Calculated properties

Compound & Case & Functional & Remark & E(0/-1) − E$_{V}$ in terms of the 4H-SiC valence band edge [eV] \\
\hline
C-for-Si substitution in the near-interface region of SiO$_{2}$ on polar-oriented 4H-SiC & C-face (000$\bar{1}$) 4H-SiC/a-SiO$_{2}$ interface 2, site 1.3 Å into the SiO$_{2}$, bonded to 4 O & r2SCAN & one site in one model; a metastable level in HSE06; involves a charge that breaks a bond of the interface's own; the same calculation in HSE06 missed its lab check & 1.90 \\